Ni on Mg's site in MgO (Fm-3m) (net spin 2 μB at charge 0 and 1 μB at charge -1) was studied in DD-r2SCAN (remark: such values missed their lab check), where its 0 K emission peak width (FWHM) for capture of a VBM hole by the -1 charge state equals 0.76 eV. Within RPBE, Si dangling bond back-bonded to two N and one O near the Si4O5N2/Si(001) interface (1.9 Å into the amorphous Si4O5N2 from interface 1, total charge 0, reaction: Si• + H2S → Si-SH + H) (remark: one path at one site in one model; no saddle lies above both ends; not checked against measurements) is found to have an ETS relative to neutral DB + H2S(g) of 1.18 eV. Within r2SCAN+rVV10, the reaction Sn* + 4 F* + 3 Si(CH3)3(OCH3)(g) → Sn vacancy + SnF(OCH3)3(g) + 3 SiF(CH3)3(g) at a top Sn atom (originally bonded to 6 F) on (001) SnF4 (lateral cell area of 1.65 nm²) (remark: this method missed its lab check on which materials etch) is found to have an overall reaction energy per atom removed of 3.77 eV. Within HSE06, an oxygen–scandium defect pair (O(C)–Sc(Si)) in 4H-carborundum (on a hexagonal C lattice site and a quasi-cubic Si lattice site, total spin moment 0 μB in the +1 charge state and 1 μB in the 0 charge state) (remark: such energies were too low in their lab check) is found to have a vertical optical transition energy for electron ionization at q = 0 of 1.74 eV and a photon energy of vertical emission on hole capture at charge 0, if radiative of 1.40 eV.